Computed values

r²SCAN predicts that GaAlB2P4 [Cm] has a cell parameter a of 11.61 Å, a b-axis lattice constant of 3.498 Å and a c-axis lattice parameter of 6.250 Å.
HSEsol predicts that a neutral lanthanum monovacancy (13-fold site) in La<sub>9</sub>Co<sub>2</sub>Sn<sub>3</sub> [P-3m1] (28-atom cell) has a DOS within ~0.4 eV of E<sub>F</sub> of 0.620 states/eV per atom.
r2SCAN+SOC predicts that the (1 0 1) surface of ZrTiSn [P4/nmm] (10.6 Å film) has a WF of 2.84 eV.
r²SCAN gives PtNi<sub>4</sub>Cu<sub>4</sub> [I4/mmm] an incompressibility of 203 GPa.